DFT results

We ran GW (G0W0 from r2SCAN) on tetragonal Ti2PtNiGe2 [No. 115] and found that its calculated largest energy gap near the Fermi level is 0.797 eV and its calculated gap between the highest occupied and lowest unoccupied levels is 0.797 eV.
We ran BEEF-vdW on Au substituting for Rh (11-fold site) in NbRh5Si [P4/mmm] (1 in 20) and found that its average DOS within approximately ±0.4 eV of the Fermi level is 0.714 states/eV per atom.
When the neutral point defect Te(Pb) (next to 6 Se) in orthorhombic Pb8SSe6Te [No. 65] (periodic cell with 32 atoms) is calculated with HSE06 hybrid DFT (remark: doubtful), the cell spin magnetic moment is 0.000 μB and the largest atomic spin magnetic moment is 0.000 μB.
We ran GAM on hexagonal AgAu5Zn3Ga6 [No. 189] (dopants on nearby sites) and found that its average DOS within approximately ±0.4 eV of the Fermi level is 0.367 states/eV per atom.
When tetragonal CaRuRhC2 [No. 119] is calculated with HSE06 hybrid DFT, the average DOS within approximately ±0.4 eV of the Fermi level is 0.229 states/eV per atom.
We ran PBEsol+DMFT on a (110) thin film of MgCo3Al2 (ca. 8 Å thick, outermost aluminum exchanged for indium) and found that its largest lasting magnetic moment of any d shell in the paramagnetic regime is 0.601 μB, its max. d-shell μ_inst is 1.443 μB and its quasiparticle mass enhancement is 1.885.
When the neutral point defect In(i) in monoclinic BaZnIn [No. 12] (24-atom host supercell, chemical potentials taken from the elemental phases) is calculated with r2SCAN meta-GGA, the defect formation enthalpy ΔHf is -0.12 eV.
We ran r2SCAN meta-GGA on cubic Cu3BiS4 [No. 215] and found that its a-axis lattice constant is 5.451 angstrom, its D_calc is 5.413 g/cm³, its mean distance to the closest neighbouring atom is 2.330 angstrom and its mean separation ⟨d⟩ between bismuth and its 4 closest neighbors is 2.597 angstrom.
When the neutral point defect Vac(Rh) in triclinic La3Rh2In3 [No. 2] (32-atom host supercell, chemical potentials taken from the elemental phases) is calculated with PET-OMat-S (machine-learned potential), the defect formation enthalpy ΔHf is 1.37 eV.
When tetragonal LiAl4InS4Se4 [No. 111] is calculated with r2SCAN meta-GGA (remark: doubtful), the hole effective mass (harmonic mean over directions) is 1.277 m_0.
We ran HISS on the neutral point defect Ru(i) in monoclinic Ru5Al6 [No. 12] (periodic cell with 33 atoms) and found that its average DOS within approximately ±0.4 eV of the Fermi level is 0.402 states/eV per atom.
When the (11-20) surface of ZrCrAlC [P-6m2] (7.7 Å film) is calculated with DFT (PBEsol), the mean distance to the closest neighbouring atom is 2.174 angstrom, the z_max − z_min of the slab's atomic positions is 6.538 angstrom and the min. internuclear distance is 1.898 angstrom.
When the point defect F(N) in rhombohedral La3ZnN [No. 167] (1-in-6 replacement) is calculated with SG4, the average DOS within approximately ±0.4 eV of the Fermi level is 0.755 states/eV per atom.
We ran SevenNet-0 (machine-learned potential) on orthorhombic RuNi4 [No. 71] and found that its formation energy per atom is 0.08 eV/atom.
When the (10-11) surface of LaMn6Sn4Ge2 [P6/mmm] (4.1 Å film) is calculated with DFT (PBEsol), the mean distance to the closest neighbouring atom is 2.605 angstrom, the z_max − z_min of the slab's atomic positions is 3.350 angstrom and the min. internuclear distance is 2.460 angstrom.
We ran HSE06 hybrid DFT on the (110) face of orthorhombic BaVS3 [No. 36] (t_film = 5.7 Å) and found that its largest atomic spin magnetic moment is 1.095 μB.
When an ultrathin sheet of rhombohedral BiGaSnTe [No. 160] (1 ML) is calculated with DFT-LDA (remark: doubtful), the ionization potential is 4.32 eV.
We ran PET-OMat-S (machine-learned potential) on tetragonal Ir12Co2Ni [No. 87] and found that its ΘD (elastic) is 411.8 K.
We ran r2SCAN meta-GGA on the (100) face of tetragonal CuIn2PSe2 [No. 119] (t_film = 6.2 Å) and found that its specific surface energy is 0.62 J/m².
We ran r2SCAN+rVV10 on the point defect Hf(Sn) in tetragonal Sr2SnO4 [No. 138] (1-in-4 replacement) and found that its substitutional energy is -5.59 eV.
We ran HSE06 hybrid DFT on the (010) face of monoclinic MoSi3C4 [No. 8] (t_film = 4.6 Å) (remark: doubtful) and found that its calculated Eg is 0.42 eV.
When the (0001) face of rhombohedral Ta2Mo3 [No. 166] (t_film = 18.5 Å) is calculated with HSE12s (remark: doubtful: it includes the strain energy of another functional's geometry), the specific surface energy is 3.92 J/m².
When tetragonal Hf2ZrNi [No. 123] is calculated with r2SCAN+rVV10, the average DOS within approximately ±0.2 eV of the Fermi level is 0.846 states/eV per atom and the mean Fermi speed is 3.179 10⁵ m/s.
When the point defect Ge(In) (site 2 of 2) in monoclinic In2Al3BAs6 [No. 8] (1-in-6 replacement) is calculated with DFT-LDA (remark: doubtful: it includes the strain energy of another functional's geometry), the substitutional energy is 0.74 eV.
When Al substituting for Mg (11-fold site) in Mg4Ag2Cu [R-3m] (1 in 16) is calculated with DFT-LDA (remark: doubtful: it includes the strain energy of another functional's geometry), the substitutional energy is -0.03 eV.
When the (100) face of tetragonal Al4PAs2Sb [No. 121] (t_film = 14.4 Å) is calculated with MACE-MPA-0 (machine-learned potential), the specific surface energy is 0.93 J/m².
We ran SevenNet-0 (machine-learned potential) on S substituting for O (site 3 of 3) in NaPb2O6I [P21/c] (1 in 24) and found that its substitutional energy is 2.22 eV.
We ran optB88-vdW on a neutral Lu vacancy (next to 2 S and 4 Se) in Lu4Se3S [Pm-3m] (32-atom cell) and found that its average DOS within approximately ±0.4 eV of the Fermi level is 0.424 states/eV per atom.
When the (110) face of chalcopyrite BeGeN2 (t_film = 8.9 Å) is calculated with r2SCAN+SOC, the CBM depth below vacuum is 3.66 eV.
When the neutral point defect O(i) in trigonal BaMnS2O8 [No. 150] (periodic cell with 36 atoms) is calculated with r2SCAN meta-GGA, the maximum change in position of a host atom is 0.934 angstrom.
We ran r2SCAN meta-GGA on the neutral point defect H(i) in cubic GdAgCu4 [No. 216] (periodic cell with 24 atoms) and found that its average DOS within approximately ±0.4 eV of the Fermi level is 0.422 states/eV per atom, its spin polarization ratio near the Fermi energy is -6.45 % and its cell spin magnetic moment is 29.44 μB.
When Ca2Sc3Se6 [C2/m] is calculated with HSE06 hybrid DFT, the volume is 24.3 Å³ per atom.